First-principles data

1. zincite (zinc(II) oxide), nearest-neighbor Na_Zn–Na_Zn pair, charge -1, spin 1/2, about Cs symmetry, nucleus: Na with 4 O at 2.15 to 2.25 Å, part of the defect, 2.25 Å from the atom with the most spin: PBEsol on HSE06 geometries (remark: another electronic state than HSE06's) C_Q(²³Na) 2.90 MHz, atomic spin population (Voronoi partitioning) 0.004 electrons
2. tetragonal titanium aluminide in P4/mmm, L1_0 structure under [001] compression, free to relax in all other stress components: PBEsol (remark: past the first instability in r2SCAN) true compressive stress at 12% compression 9.63 GPa, true compressive stress at 13% compression 9.82 GPa, true compressive stress at 14% compression 9.74 GPa, true compressive stress at 16% compression 8.60 GPa
3. amorphous indium gallium zinc oxide with an atomic ratio of In:Ga:Zn = 2:1:3, O atom (bonded to 3 In and 1 Zn; 2.94 Å from the defect) at an O vacancy holding one H (charge +1; as H on metal; the missing O was bonded to 1 In and 2 Zn; nearest metals Zn at 1.8 Å, In at 2.0 Å, Zn at 2.6 Å, Zn at 3.4 Å and Zn at 3.4 Å): r²SCAN (remark: not checked against measurements; a learned potential made the glass; without the cell's charged background, about 0.2 eV higher per unit of positive charge; with the core hole its sign may differ) initial-state ΔBE(O 1s) vs. the O mean in the defect-free film -0.10 eV, initial-state O 1s core-level binding energy shift relative to the same atom in the defect-free structure 0.05 eV
4. CHCHCHCHCHC adsorbed on Pt(111): rev-vdW-DF2 (remark: this method missed its lab check) formation energy referenced to gas-phase CH4 and H2 5.69 eV
5. amorphous Ga-Zn oxide (Ga:Zn = 2:1), O atom (bonded to 3 Ga; 3.60 Å from the defect) at interstitial H (charge +1; as a hydroxyl; nearest metals Ga at 2.4 Å, Ga at 2.4 Å, Ga at 2.6 Å, Ga at 2.9 Å and Ga at 2.9 Å): r²SCAN (remark: such values missed their lab check; a learned potential made the glass; includes a lasting rearrangement of the glass) ¹⁷O quadrupole coupling constant (C_Q) 3.79 MHz, asymmetry parameter of the nuclear quadrupole interaction 0.22
6. [WOCl2(OH)3]²⁻(aq), octahedral, one unpaired electron: B3LYP-D4/C-PCM with no outer waters highest normal-mode frequency (harmonic) 3835 cm⁻¹
7. zinc-blende aluminium phosphide in F-43m, Cr_Al center, 1 × 10^20 defects per cm^3, each with charge +1 and 2 unpaired electrons, no phonon scattering by free carriers: HSE06 (partly with r²SCAN force constants) + T-matrix and Boltzmann transport (remark: the same calculation in r2SCAN missed its lab check on dopants that give free carriers; the defect's scattering is probably a little low; leaves out scattering by the defect's spin or reorientation) ⟨τ_ph-def⁻¹⟩ at 1 THz (IFC perturbation only) 0.064 ns⁻¹, ⟨τ_ph-def⁻¹⟩ at 1.5 THz (IFC perturbation only) 0.35 ns⁻¹, ⟨τ_ph-def⁻¹⟩ at 2 THz (IFC perturbation only) 1.2 ns⁻¹, ⟨τ_ph-def⁻¹⟩ at 3 THz (IFC perturbation only) 7.3 ns⁻¹, ⟨τ_ph-def⁻¹⟩ at 4 THz (IFC perturbation only) 36 ns⁻¹, ⟨τ_ph-def⁻¹⟩ at 6 THz (IFC perturbation only) 49 ns⁻¹
8. amorphous ternary oxide containing indium and gallium in a mole ratio of 1 to 2, O atom (bonded to 1 In and 2 Ga; 3.54 Å from the defect) at an O vacancy (charge 0; the missing O was bonded to 2 In and 1 Ga; nearest metals In at 1.8 Å, Ga at 1.8 Å, In at 2.5 Å, Ga at 3.6 Å and Ga at 3.6 Å): HSE06 on r²SCAN geometries (remark: such values missed their lab check; a learned potential made the glass) ¹⁷O quadrupole coupling constant (C_Q) 5.14 MHz
9. reaction Cu(hfac)(vtms)* → Cu(hfac)* + vtms* on Cu(111), hfac: hexafluoroacetylacetonate, vtms: vinyltrimethylsilane, SiC5H12: RPBE//rev-vdW-DF2 (remark: only an estimate, as no saddle converged) transition-state level on the energy profile, with the gas-phase reactant as zero 2.19 eV
10. vacuum-separated Hf0.5Zr0.5O2 (011) slab containing 8 cation layers and constructed from the monoclinic structure (space group P21/c), layered Hf/Zr ordering, 1 adsorbed HCl per face, 38 Å² surface cell: PBEsol on r²SCAN+rVV10 geometries (remark: not checked against measurements) E_surf (mean of both faces, relative to the crystal and free HCl at 0 K) 0.48 J m-2, formation energy relative to monoclinic P21/c bulk and gas-phase HCl at 0 K 140.9 meV per cation, [E(slab + n HCl) − E(bare slab) − n E(HCl)]/n -2.531 eV
11. monoclinic HfO2 in P21/c, Sr on Hf's site next to interstitial Cu, charge 0, spin 1/2, about C1 symmetry: DD-PBE0 on HSE06 geometries integrated spin density summed over all Cu sites 0.62 electrons, integrated spin density summed over all Hf sites -0.01 electrons, integrated spin density summed over all O sites 0.39 electrons, integrated spin density summed over all Sr sites 0.00 electrons
12. amorphous ternary oxide containing indium and zinc in a mole ratio of 2 to 1, O atom (bonded to 4 In; 3.41 Å from the defect) at an O vacancy with one H 4.4 Å away (charge -1; as H on metal; the missing O was bonded to 2 In and 2 Zn; the metals nearest to the vacant site are In at 1.8 Å, In at 2.0 Å, Zn at 2.2 Å, Zn at 3.2 Å and In at 3.5 Å): r²SCAN (remark: not checked against measurements; a learned potential made the glass; the structure isn't a minimum in HSE06; it may ionize in a larger cell; metals trap two of the electrons, and in HSE06 such forms are almost never as stable as charge +1; without the cell's charged background, about 0.2 eV higher per unit of positive charge; with the core hole its sign may differ) initial-state ΔBE(O 1s) vs. the O mean in the defect-free film -0.06 eV, initial-state O 1s core-level binding energy shift relative to the same atom in the defect-free structure -0.03 eV
13. aqueous cleavage of the Si-O bond of Si(CH3)2-O in the ring Si(CH3)2O(SiH2O)2 (a cluster model of a low-k organosilicate) by HF with H3O⁺, microsolvated by 3 additional H2O, c(preassociated etchant) = 1 mol/L, direct path without an adduct: B3LYP-D4/C-PCM (remark: this method missed its lab check) free energy rise between the two structures that determine the ωB97M-V barrier (25 °C) 95.1 kJ/mol
14. TiO2 (anatase, (101) surface, no adsorbates), ordered monolayer of the phosphonic acid C12H24F3O3P (R-PO(OH)2 → RPO3H* + H*, R = 12,12,12-trifluorododecyl, H* on a surface anion): rev-vdW-DF2 (remark: not checked against measurements; a small difference, which magnifies errors; at one density or more, protons moved, so the layer isn't quite the equation's product) ΔE per added molecule (3.45 → 3.88 molecules/nm², ΔE < 0 favorable) -2.6 eV
15. h-BN in P63/mmc, vacancy of B, at the measured lattice, charge 0, spin 1/2, about C2v symmetry, nucleus: N with 3 B at 1.44 to 1.45 Å, 2.38 Å from the atom with the most spin, mean of 4 alike: HSE06 (remark: may be spin-contaminated; the sign means little, as η is near 1) ¹⁴N nuclear quadrupole coupling constant -0.36 MHz, nuclear quadrupole coupling asymmetry η 0.98
16. a single Ni adatom on Ag(111) under 1.5% of biaxial compression: r²SCAN+rVV10 (remark: this method missed its lab check on metal adatoms) E_b of the adatom relative to the free atom (negative = bound) -2.539 eV